CdZn2S3 (Cc) by an independent-particle absorption spectrum (r2SCAN, shifted to HSE06's gap) → theoretical maximum solar cell efficiency for a film 50 nm thick 1.97 %, theoretical offset of the absorption edge above E_g 0.03 eV
NaLiTe (Pnma) by an independent-particle absorption spectrum (r2SCAN, shifted to HSE06's gap) → theoretical maximum solar cell efficiency for a film 50 nm thick 0.8 %, theoretical offset of the absorption edge above E_g 0.11 eV
chalcopyrite AgAlTe2 by an independent-particle absorption spectrum (r2SCAN, shifted to HSE06's gap) → theoretical maximum solar cell efficiency for a film 50 nm thick 6.8 %, theoretical offset of the absorption edge above E_g 0.17 eV